Computed values

With r²SCAN+rVV10, we obtain for PtGeSe4 (C2/m, #12) an isochoric specific heat at 298 K of 0.242 J/(g K).

Calculations on La6WO12 (R-3) with r2SCAN meta-GGA yield an energy above hull of 0.0 meV/atom, a cohesive energy of 6.96 eV/atom, a density of 6.59 g/cm³ and a formation energy with spin-orbit coupling of -3.501 eV/atom. In the lab, La6WO12 (phase not stated) shows a formation enthalpy of -6412 kJ/mol.

With r²SCAN+rVV10 and r²SCAN, we obtain for K2Au2P2Se6 (C2/m) a strongest infrared line of 472 cm-1, a strongest infrared line's intensity of 574 km/mol, a total infrared intensity of 1446 km/mol and a highest polar longitudinal frequency of 487 cm-1.

Calculations on electron carriers in triclinic CaSi2O5 with HSE06 + SOC yield a Seebeck coefficient at 900 K (doping 1e+18 per cm³) of -536 μV/K, a Seebeck coefficient at 900 K (doping 1e+19 per cm³) of -339 μV/K and a Seebeck coefficient at 900 K (doping 1e+20 per cm³) of -157 μV/K.

Calculations on Li2CeP2 (P-3m1) with r2SCAN meta-GGA yield a nearest neighbours (Li–P) of 2.59 Å and a nearest neighbours (Ce–P) of 2.85 Å.

Calculations on mullite-type Al5O6(BO3) (temp. 600 K) with r2SCAN meta-GGA yield a cubic forces at classical thermal displacements percent of harmonic of 17, a four phonon percent of heat carrying phonons scattering of 15 and a tunnelling percent of conductivity of 25.

With r²SCAN+rVV10, we obtain for VSe3 (P21/m, #11) (temp. 300 K) a lattice thermal conductivity of 3.4 W/(m K), an isotopically pure lattice thermal conductivity of 3.5 W/(m K), a lattice thermal conductivity in 100 nm grains of 2.4 W/(m K), a lattice thermal diffusivity of 1.9 mm²/s, an isochoric heat capacity of 1.78 MJ/(m³ K) and a heat capacity weighted anharmonic linewidth percent of frequency of 2.0.

Calculations on Bi2Co2O7 (Fd-3m) with r²SCAN+U (remark: has imaginary modes) yield a most imaginary phonon frequency of -56 cm-1.